Calculated properties

crystal & space group & system & method & remark & result \\
\hline
Sr(OH)Cl·4H$_2$O & P$\bar{1}$ & CB electrons & r2SCAN with spin–orbit coupling & - & maximum PF/τ at 300 K 3.0 ×10¹⁰ W/(m K² s); maximum PF/τ at 600 K 8.2 ×10¹⁰ W/(m K² s); maximum PF/τ at 900 K 15 ×10¹⁰ W/(m K² s) \\
InAsTe3 & P21/m & electrons & r2SCAN with spin–orbit coupling & The undoped crystal's own electrons and holes change the coefficient by 10 μV/K or more up to 10¹⁹ per cm³ at 300 K, up to 10²⁰ at 600 K and up to 10²⁰ at 900 K, and the second set's often at heavier doping and lower temperature too. Those values, of which some even have their sign reversed, hang on the overlap, and on giving electrons and holes the same relaxation time. r2SCAN can close a real gap. HSE06 gives these bands a gap of 0.09 eV & maximum PF/τ at 300 K 8.4 ×10¹⁰ W/(m K² s); maximum PF/τ at 600 K 28 ×10¹⁰ W/(m K² s); maximum PF/τ at 900 K 50 ×10¹⁰ W/(m K² s) \\
Y$_3$Ga$_5$TiO$_{14}$ & P321 & CB electrons & r2SCAN with spin–orbit coupling & - & maximum PF/τ at 300 K 11 ×10¹⁰ W/(m K² s); maximum PF/τ at 600 K 14 ×10¹⁰ W/(m K² s); maximum PF/τ at 900 K 14 ×10¹⁰ W/(m K² s) \\
Sr$_5$Bi$_3$F & I4/mcm & CB electrons & r2SCAN with spin–orbit coupling & The undoped crystal's own electrons and holes change the coefficient by 10 μV/K or more up to 10¹⁸ per cm³ at 300 K, up to 10¹⁹ at 600 K and up to 10²⁰ at 900 K, and the second set's often at heavier doping and lower temperature too. Those values, of which some even have their sign reversed, hang on the gap, and on giving electrons and holes the same relaxation time. r2SCAN usually makes a gap too narrow. HSE06 gives these bands a gap of 0.01 eV & (PF/τ)_max (300 K, abs(S) ≥ 100 μV/K) 0.89 ×10¹⁰ W/(m K² s) \\
CaP & P-62m & electrons & HSE06 with spin–orbit coupling & - & (PF/τ)_max (300 K, abs(S) ≥ 100 μV/K) 15 ×10¹⁰ W/(m K² s) \\
LiSr3TaO6 & R-3c & holes & r2SCAN with spin–orbit coupling & - & maximum PF/τ at 300 K 15 ×10¹⁰ W/(m K² s); maximum PF/τ at 600 K 21 ×10¹⁰ W/(m K² s); maximum PF/τ at 900 K 22 ×10¹⁰ W/(m K² s) \\
La$_2$ScTaO$_7$ & Imma & hole transport & HSE06 with spin–orbit coupling & - & maximum PF/τ at 300 K 12 ×10¹⁰ W/(m K² s); maximum PF/τ at 600 K 22 ×10¹⁰ W/(m K² s); maximum PF/τ at 900 K 25 ×10¹⁰ W/(m K² s) \\
titanite-type CaGe2O5 & C2/c & holes & r2SCAN with spin–orbit coupling & - & maximum PF/τ at 300 K 15 ×10¹⁰ W/(m K² s); maximum PF/τ at 600 K 23 ×10¹⁰ W/(m K² s); maximum PF/τ at 900 K 25 ×10¹⁰ W/(m K² s) \\
La$_3$Au$_3$Sb$_4$ & I$\bar{4}$3d & CB electrons & HSE06 with spin–orbit coupling & - & (PF/τ)_max (300 K, abs(S) ≥ 100 μV/K) 4.4 ×10¹⁰ W/(m K² s) \\
Zr$_2$Ni$_2$GaSb & I$\bar{4}$2d & hole transport & HSE06 with spin–orbit coupling & - & maximum PF/τ at 300 K 22 ×10¹⁰ W/(m K² s); maximum PF/τ at 600 K 47 ×10¹⁰ W/(m K² s); maximum PF/τ at 900 K 61 ×10¹⁰ W/(m K² s) \\
CaPdTe & P6$_3$/mmc & CB electrons & HSE06 with spin–orbit coupling & - & maximum PF/τ at 300 K 23 ×10¹⁰ W/(m K² s); maximum PF/τ at 600 K 71 ×10¹⁰ W/(m K² s); maximum PF/τ at 900 K 120 ×10¹⁰ W/(m K² s) \\
Ba2ZrTiS6 & R-3m & electrons & r2SCAN with spin–orbit coupling & The undoped crystal's own electrons and holes change the coefficient by 10 μV/K or more up to 10¹⁸ per cm³ at 300 K, up to 10¹⁹ at 600 K and up to 10²⁰ at 900 K, and the second set's often at heavier doping and lower temperature too. Those values hang on the gap, and on giving electrons and holes the same relaxation time. r2SCAN usually makes a gap too narrow. HSE06 gives these bands a gap of 0.64 eV & (PF/τ)_max (300 K, abs(S) ≥ 100 μV/K) 1.9 ×10¹⁰ W/(m K² s); (PF/τ)_max (600 K, abs(S) ≥ 100 μV/K) 7.5 ×10¹⁰ W/(m K² s) \\
MgGe$_2$O$_5$ & P$\bar{1}$ & hole transport & r2SCAN with spin–orbit coupling & - & maximum PF/τ at 300 K 9.9 ×10¹⁰ W/(m K² s); maximum PF/τ at 600 K 14 ×10¹⁰ W/(m K² s); maximum PF/τ at 900 K 16 ×10¹⁰ W/(m K² s) \\
Hg$_3$CdSe$_4$ & Pmn2$_1$ & CB electrons & HSE06 with spin–orbit coupling & - & (PF/τ)_max (900 K, abs(S) ≥ 100 μV/K) 3.6 ×10¹⁰ W/(m K² s) \\
Y$_2$P$_4$O$_{13}$ & C222$_1$ & CB electrons & HSE06 with spin–orbit coupling & - & maximum PF/τ at 300 K 3.0 ×10¹⁰ W/(m K² s); maximum PF/τ at 600 K 8.1 ×10¹⁰ W/(m K² s); maximum PF/τ at 900 K 12 ×10¹⁰ W/(m K² s) \\
scheelite SmVO$_4$ & - & CB electrons & DFT-HSE06 & - & maximum PF/τ at 300 K 22 ×10¹⁰ W/(m K² s); maximum PF/τ at 600 K 38 ×10¹⁰ W/(m K² s); maximum PF/τ at 900 K 40 ×10¹⁰ W/(m K² s) \\
BiAs3S6 & P21/m & electrons & HSE06 with spin–orbit coupling & - & maximum PF/τ at 300 K 8.3 ×10¹⁰ W/(m K² s); maximum PF/τ at 600 K 14 ×10¹⁰ W/(m K² s); maximum PF/τ at 900 K 19 ×10¹⁰ W/(m K² s) \\
ZnGa4As4S & R3m & holes & HSE06 with spin–orbit coupling & - & maximum PF/τ at 300 K 3.0 ×10¹⁰ W/(m K² s); maximum PF/τ at 600 K 8.8 ×10¹⁰ W/(m K² s); maximum PF/τ at 900 K 18 ×10¹⁰ W/(m K² s) \\
Li$_2$BaSi & Pmmn & CB electrons & r2SCAN with spin–orbit coupling & The undoped crystal's own electrons and holes change the coefficient by 10 μV/K or more up to 10²⁰ per cm³ at 300 K, up to 10²⁰ at 600 K and up to 10²⁰ at 900 K, and the second set's often at heavier doping and lower temperature too. Those values, of which some even have their sign reversed, hang on the overlap, and on giving electrons and holes the same relaxation time. r2SCAN can close a real gap. HSE06 gives these bands no gap & maximum PF/τ at 300 K 2.1 ×10¹⁰ W/(m K² s); maximum PF/τ at 600 K 8.4 ×10¹⁰ W/(m K² s); maximum PF/τ at 900 K 19 ×10¹⁰ W/(m K² s) \\
PtSnSe$_4$ & C2/m & CB electrons & HSE06 with spin–orbit coupling & - & maximum PF/τ at 300 K 22 ×10¹⁰ W/(m K² s); maximum PF/τ at 600 K 58 ×10¹⁰ W/(m K² s); maximum PF/τ at 900 K 79 ×10¹⁰ W/(m K² s) \\
Sr$_5$Ca$_3$Si$_4$ & Pm & hole transport & r2SCAN with spin–orbit coupling & The undoped crystal's own electrons and holes change the coefficient by 10 μV/K or more up to 10¹⁸ per cm³ at 600 K and up to 10¹⁹ at 900 K, and the second set's often at heavier doping and lower temperature too. Those values, of which some even have their sign reversed, hang on the gap, and on giving electrons and holes the same relaxation time. r2SCAN usually makes a gap too narrow. HSE06 gives these bands a gap of 0.84 eV & maximum PF/τ at 300 K 13 ×10¹⁰ W/(m K² s); maximum PF/τ at 600 K 21 ×10¹⁰ W/(m K² s); maximum PF/τ at 900 K 25 ×10¹⁰ W/(m K² s) \\
CaAuAs & P6$_3$/mmc & CB electrons & r2SCAN with spin–orbit coupling & The undoped crystal's own electrons and holes change the coefficient by 10 μV/K or more up to 10²⁰ per cm³ at 300 K, up to 10²⁰ at 600 K and up to 10²⁰ at 900 K, and the second set's often at heavier doping and lower temperature too. Those values, of which some even have their sign reversed, hang on the overlap, and on giving electrons and holes the same relaxation time. r2SCAN can close a real gap & maximum PF/τ at 300 K 6.0 ×10¹⁰ W/(m K² s); maximum PF/τ at 600 K 19 ×10¹⁰ W/(m K² s); maximum PF/τ at 900 K 38 ×10¹⁰ W/(m K² s) \\
Sr$_2$BiV$_3$O$_{11}$ & P$\bar{1}$ & hole transport & HSE06 with spin–orbit coupling & The holes are so heavy that they may hop rather than move in bands, which the calculation assumes & maximum PF/τ at 300 K 3.9 ×10¹⁰ W/(m K² s); maximum PF/τ at 600 K 3.6 ×10¹⁰ W/(m K² s); maximum PF/τ at 900 K 3.2 ×10¹⁰ W/(m K² s) \\
SrTiO$_3$ & Imma & CB electrons & HSE06 with spin–orbit coupling & - & (PF/τ)_max (300 K, abs(S) ≥ 100 μV/K) 24 ×10¹⁰ W/(m K² s) \\
Ca5Te4Se & Immm & electrons & HSE06 with spin–orbit coupling & - & maximum PF/τ at 300 K 9.3 ×10¹⁰ W/(m K² s); maximum PF/τ at 600 K 26 ×10¹⁰ W/(m K² s); maximum PF/τ at 900 K 47 ×10¹⁰ W/(m K² s) \\
CdZnSeS & R3m & CB electrons & r2SCAN with spin–orbit coupling & - & maximum PF/τ at 300 K 1.5 ×10¹⁰ W/(m K² s); maximum PF/τ at 600 K 4.1 ×10¹⁰ W/(m K² s); maximum PF/τ at 900 K 7.3 ×10¹⁰ W/(m K² s) \\
Cd4Al6MoO16 & I-43m & electrons & HSE06 with spin–orbit coupling & - & maximum PF/τ at 300 K 3.0 ×10¹⁰ W/(m K² s); maximum PF/τ at 600 K 8.3 ×10¹⁰ W/(m K² s); maximum PF/τ at 900 K 15 ×10¹⁰ W/(m K² s) \\
AgPN$_2$ & I$\bar{4}$2d & hole transport & HSE06 with spin–orbit coupling & - & maximum PF/τ at 300 K 22 ×10¹⁰ W/(m K² s); maximum PF/τ at 600 K 50 ×10¹⁰ W/(m K² s); maximum PF/τ at 900 K 64 ×10¹⁰ W/(m K² s) \\
CaInAlF$_6$ & P312 & CB electrons & r2SCAN with spin–orbit coupling & - & maximum PF/τ at 300 K 12 ×10¹⁰ W/(m K² s); maximum PF/τ at 600 K 27 ×10¹⁰ W/(m K² s); maximum PF/τ at 900 K 38 ×10¹⁰ W/(m K² s) \\
paraelectric SbSI & - & hole transport & r2SCAN with spin–orbit coupling & - & maximum PF/τ at 300 K 16 ×10¹⁰ W/(m K² s); maximum PF/τ at 600 K 34 ×10¹⁰ W/(m K² s); maximum PF/τ at 900 K 47 ×10¹⁰ W/(m K² s) \\
α-BaCu$_2$S$_2$ & - & CB electrons & HSE06 with spin–orbit coupling & - & maximum PF/τ at 300 K 8.5 ×10¹⁰ W/(m K² s); maximum PF/τ at 600 K 22 ×10¹⁰ W/(m K² s); maximum PF/τ at 900 K 35 ×10¹⁰ W/(m K² s) \\
TbCuPb & P6$_3$mc & CB electrons & r2SCAN with spin–orbit coupling & The undoped crystal's own electrons and holes change the coefficient by 10 μV/K or more up to 10²¹ per cm³ at 300 K, up to 10²¹ at 600 K and up to 10²¹ at 900 K, and the second set's often at heavier doping and lower temperature too. Those values hang on the overlap, and on giving electrons and holes the same relaxation time. r2SCAN can close a real gap. In the DFT code and without spin-orbit coupling, HSE06 gives these bands no gap & maximum PF/τ at 300 K 2.3 ×10¹⁰ W/(m K² s); maximum PF/τ at 600 K 8.9 ×10¹⁰ W/(m K² s); maximum PF/τ at 900 K 17 ×10¹⁰ W/(m K² s) \\